SrMgZnN2 (I4mm) by SevenNet-l3i5 (machine-learned potential) => minimum optical phonon frequency ω$_{min}$ at the Γ point (imaginary modes negative) -166.0 cm⁻¹
LiAlSiO$_{4}$ (I$\bar{4}$, tetragonal) by DFT-PBEsol => static refractive index n(0) averaged over directions 1.615, birefringence Δn (n$_{e}$ − n$_{o}$) 0.025 [experiment: LiAlSiO4 (eucryptite): size of the birefringence = 0.014 (at 589 nm); LiAlSiO4 (α-eucryptite): refractive index = 1.572 (single crystal, at 589 nm, single value)]
Y$_{2}$NiN$_{2}$ (I4/mmm, tetragonal) by DFT-PBEsol => V/N 14 Å3/atom
ScTaP2 (R-3m) by DFT-PBEsol => E$_{form}$ -1.1 eV/atom
ZnMoN2 (P63/mmc), +0.5% biaxial strain in the (0001) plane by PBEsol on HSE06 bands + spin-orbit coupling => isotropic average of the electron mobility at T = 300 K 88.03 cm2/V·s, 300 K electron mobility averaged within the strain plane 80.15 cm2/V·s, electron mobility perpendicular to the strained plane at 300 K 103.8 cm2/V·s, direction-averaged hole drift mobility at 300 K 70.72 cm2/V·s, hole mobility at 300 K averaged over directions in the strained plane 73.12 cm2/V·s, mobility of holes along the normal to the strained plane at T = 300 K 65.93 cm2/V·s
Ca$_{2}$AuP (Fm$\bar{3}$m, cubic) by DFT (LDA) => bulk modulus B 68 GPa
L12 PtNi3 (Pm-3m), +1.5% biaxial strain in the (001) plane, other dimensions held by MEAM (force field) (remark: without LO-TO splitting) => highest phonon wavenumber at q = 0 (without LO–TO splitting) 262 cm⁻¹
Ta$_{3}$NbN$_{4}$O$_{4}$ (Cm, monoclinic) by DFT-r2SCAN => ε(0) 41
Rb$_{2}$CaThO$_{4}$ (P2/m, monoclinic) by MACE-MPA-0 (machine-learned potential) => minimum optical phonon frequency ω$_{min}$ at the Γ point (imaginary modes negative) 51.22 cm⁻¹
BaAu$_{2}$Sn$_{2}$ (P2$_{1}$/m, monoclinic) by DFT-r2SCAN => E$_{form}$ -0.6 eV/atom
La$_{4}$SnSe$_{3}$ (I4/mmm, tetragonal), +0.8% uniaxial strain along [100] by optB88-vdW => calculated electronic band gap 0.0 eV
ZrTe2 (R-3m) by SG4 => DOS within ~0.2 eV of E$_{F}$ 0.304 states/eV per atom, average Fermi velocity 4.689 10⁵ m/s
K2ZnGeCl6 (R3) by GLLB-SC => calculated electronic band gap 6.2 eV
CdGa$_{2}$Se$_{2}$ (R$\bar{3}$m, rhombohedral) by DFT-PBEsol => elastic constant C$_{13}$ 7.89 GPa, elastic constant C$_{33}$ 24.49 GPa, elastic constant C$_{44}$ 2.54 GPa, ν$_{H}$ 0.312
Ti$_{2}$V$_{2}$Au (I4/mmm, tetragonal) by MACE-MPA-0 (machine-learned potential) => E$_{form}$ -0.2 eV/atom
In$_{2}$GaAl$_{2}$N$_{5}$ (R3m, rhombohedral) by r²SCAN+SOC => electron effective mass 0.16 m0